DFT results

r2SCAN predicts that Cd2GaPN4 (space group Pmn21) (on the lattice of Cd2InPN4) (remark: without LO-TO splitting) has a top optical phonon of 850 cm-1.

r2SCAN predicts that ordered LiZnAs0.5P0.5 (space group Cm, monoclinic) (uniaxial strain ∥ [100]: -1.2%) (remark: without LO-TO splitting) has a top optical phonon of 344 cm-1.

PBEsol predicts that ordered Cs0.5Na0.5MgAs0.75P0.25 (space group I4mm, tetragonal) (at 8 GPa) (remark: without LO-TO splitting) has a top optical phonon of 383 cm-1.

PBEsol gives SrLiIn4Pd2 (space group Immm, orthorhombic) (remark: without LO-TO splitting) a top optical phonon of 424 cm-1.

r2SCAN gives Rb2LiYI6 (space group Fm-3m, cubic) (remark: without LO-TO splitting) a top optical phonon of 194 cm-1.

PBEsol predicts that NiCu2Sn2 (space group P-6m2) (+2.4% shear strain between [1-100] and [0001]) (remark: without LO-TO splitting) has a top optical phonon of 248 cm-1.

r2SCAN predicts that ordered LiInS1.5Se0.5 (space group C2, monoclinic) (remark: without LO-TO splitting) has a top optical phonon of 368 cm-1.

PBEsol gives Ca2HgSSe2 (space group Cmc21, orthorhombic) (remark: without LO-TO splitting) a top optical phonon of 284 cm-1.

PBEsol gives ordered Mg0.25Hg0.75Te (space group I-42m, tetragonal) (remark: without LO-TO splitting) a top optical phonon of 243 cm-1.

PET-OMat-S (machine-learned potential) gives V4CuZn (space group P4/mmm, tetragonal) (remark: without LO-TO splitting) a top optical phonon of 275 cm-1.

PBEsol gives LiBO2 (space group I-42d, tetragonal) (remark: without LO-TO splitting) a top optical phonon of 961 cm-1.

PET-OMAD-S (machine-learned potential) gives Ba4As2HBr (space group R-3m, rhombohedral) (remark: without LO-TO splitting) a top optical phonon of 541 cm-1.

PBEsol gives kesterite-type Cu2ZnGeS4 (+2% (100) biaxial strain) (remark: without LO-TO splitting) a top optical phonon of 354 cm-1.

PET-MAD-S 1.6 (machine-learned potential) gives Mo6GaSi (space group Pm-3) (remark: without LO-TO splitting) a top optical phonon of 298 cm-1.

HSE06 gives CsAuAlF6 (space group C2, monoclinic) (remark: without LO-TO splitting) a top optical phonon of 644 cm-1.

r2SCAN gives LiAgZnSiSe4 (space group I-4, tetragonal) (remark: without LO-TO splitting) a top optical phonon of 425 cm-1.

PET-MAD-S 1.6 (machine-learned potential) predicts that Au2CdSiTe4 (space group I-42m) (remark: without LO-TO splitting) has a top optical phonon of 327 cm-1.

r2SCAN gives ordered Cd0.5Hg0.5S0.25Se0.25Te0.5 (space group Cmm2, orthorhombic) (remark: without LO-TO splitting) a top optical phonon of 246 cm-1.

r2SCAN predicts that HfZr2Pt3In3 (space group Amm2, orthorhombic) (remark: without LO-TO splitting) has a top optical phonon of 206 cm-1.

r2SCAN gives CsK2I3 (space group P-3m1) (remark: without LO-TO splitting) a top optical phonon of 124 cm-1.

rVV10 predicts that TlTeH (space group P-1, triclinic) (+0.8% (100) biaxial strain) (remark: without LO-TO splitting) has a top optical phonon of 4203 cm-1.

HSE06 gives HfRuVSi2 (space group I-4m2, tetragonal) (remark: doubtful; without LO-TO splitting) a top optical phonon of 530 cm-1.

MACE-MPA-0 (machine-learned potential) predicts that CsCl-type RhZr (remark: without LO-TO splitting) has a top optical phonon of 123 cm-1.

HSE06+D3 gives InSbS4 (space group P2/m, monoclinic) (uniaxial strain ∥ [010]: -1.5%) (remark: without LO-TO splitting) a top optical phonon of 364 cm-1.